Simulation summary

Formula & System & Method & Remark & Result \\
\hline
gaseous V(O)Me2 & name: dimethyloxovanadium & r²SCAN-D4//ωB97X-D3(BJ) & not checked against measurements & vertical ionisation energy (VIE) 8.21 eV; adiabatic IE 7.98 eV; electron affinity (vertical) 0.73 eV; EA_adiab 1.32 eV; first VDE of the corresponding monoanion 1.78 eV \\
gaseous CdBr2 & name: cadmium dibromide & ωB97M-V//ωB97X-D3(BJ) & - & vertical ionisation energy (VIE) 10.60 eV \\
gaseous Sn(CH2Ph)Cl3 & name: (benzyl)trichlorotin & B2GP-PLYP-D3(BJ)//ωB97X-D3(BJ) & not checked against measurements & vertical ionisation energy (VIE) 9.00 eV; adiabatic IE 8.66 eV; electron affinity (vertical) 0.56 eV; EA_adiab 1.90 eV; first VDE of the corresponding monoanion 3.36 eV \\
gaseous CoClBr2 & name: dibromochlorocobalt & r²SCAN-D4//ωB97X-D3(BJ) & not checked against measurements & vertical ionisation energy (VIE) 10.34 eV; IP_ad (cation rearranges during geometry optimization) 10.52 eV; EA_adiab 3.74 eV \\
gaseous WCl5(OH) & name: pentachloro(hydroxo)tungsten & B2GP-PLYP-D3(BJ)//ωB97X-D3(BJ) & not checked against measurements & vertical ionisation energy (VIE) 10.91 eV; adiabatic IE 9.86 eV; electron affinity (vertical) 3.48 eV; EA_adiab 3.75 eV; first VDE of the corresponding monoanion 3.88 eV \\
gaseous MoHF4 & name: tetrafluorohydridomolybdenum & CCSD(T)//ωB97X-D3(BJ) & not checked against measurements; a large triples correction & vertical ionisation energy (VIE) 10.21 eV \\
gaseous Sn(OEt) & name: ethoxotin & CCSD(T)//ωB97X-D3(BJ) & not checked against measurements & vertical ionisation energy (VIE) 6.67 eV; adiabatic IE 6.35 eV; electron affinity (vertical) 0.82 eV; EA_adiab 0.98 eV; first VDE of the corresponding monoanion 1.07 eV \\
gaseous InCl2(NHtBu) & name: (tert-butylamido)dichloroindium & PBE0-D3(BJ)//ωB97X-D3(BJ) & not checked against measurements & vertical ionisation energy (VIE) 8.84 eV; electron affinity (vertical) 0.47 eV; EA_adiab 1.75 eV; first VDE of the corresponding monoanion 2.94 eV \\
gaseous Ir(hfac)(CO)2 & name: dicarbonyl(hexafluoroacetylacetonato)iridium & r²SCAN-D4//ωB97X-D3(BJ) & not checked against measurements & vertical ionisation energy (VIE) 9.02 eV; adiabatic IE 8.90 eV; electron affinity (vertical) 1.74 eV; EA_adiab 2.26 eV; first VDE of the corresponding monoanion 2.44 eV \\
gaseous SiF2(OMe) & name: difluoro(methoxo)silicon & PBE0-D3(BJ)//ωB97X-D3(BJ) & not checked against measurements & vertical ionisation energy (VIE) 9.46 eV; adiabatic IE 7.98 eV; electron affinity (vertical) 1.07 eV; EA_adiab 1.92 eV; first VDE of the corresponding monoanion 2.81 eV \\
gaseous Al(EtCp) & name: (ethylcyclopentadienyl)aluminium & ωB97M-V//ωB97X-D3(BJ) & not checked against measurements & vertical ionisation energy (VIE) 7.83 eV; adiabatic IE 7.50 eV \\
gaseous WClBr3 & name: tribromochlorotungsten & CCSD(T)//ωB97X-D3(BJ) & not checked against measurements & vertical ionisation energy (VIE) 7.98 eV; adiabatic IE 7.88 eV; electron affinity (vertical) 1.74 eV; EA_adiab 2.36 eV; first VDE of the corresponding monoanion 2.84 eV \\
gaseous Zr(OMe) & name: methoxozirconium & CCSD(T)//ωB97X-D3(BJ) & not checked against measurements & vertical ionisation energy (VIE) 6.17 eV; adiabatic IE 6.13 eV; electron affinity (vertical) 0.22 eV; EA_adiab 0.33 eV; first VDE of the corresponding monoanion 0.45 eV \\
gaseous GaMe(OMe)2 & name: dimethoxo(methyl)gallium & ωB97M-V//ωB97X-D3(BJ) & not checked against measurements & vertical ionisation energy (VIE) 9.79 eV; IP_ad (cation rearranges during geometry optimization) 8.53 eV; EA_adiab 0.28 eV; first VDE of the corresponding monoanion 1.43 eV \\
gaseous W(C2H4)(CO)5 & name: pentacarbonyl(ethylene)tungsten & ωB97M-V//ωB97X-D3(BJ) & not checked against measurements; far from the other functionals & vertical ionisation energy (VIE) 7.72 eV; adiabatic IE 7.52 eV \\
gaseous AlHBr & name: bromohydridoaluminium & r²SCAN-D4//ωB97X-D3(BJ) & not checked against measurements & vertical ionisation energy (VIE) 8.29 eV; electron affinity (vertical) 1.05 eV; EA_adiab 1.50 eV; first VDE of the corresponding monoanion 1.87 eV \\